elementary step CO2* → CO* + O* on O-covered Ru(10-15) with 8.9 preadsorbed O atoms per nm², 1.35 nm² cell by RPBE//rev-vdW-DF2 (remark: not checked against measurements; the layer rearranges into a higher form than its reference, and a lower one may exist; the search may have missed a lower arrangement of the layer) -> ΔE of reaction with adsorbates at infinite separation 0.66 eV
MoO2Br(ads) → MoOBr(ads) + O(ads) on the Mo(321) surface by optB88-vdW//rev-vdW-DF2 (remark: this method puts whole depositions too far uphill) -> ΔE of reaction with adsorbates at infinite separation -0.36 eV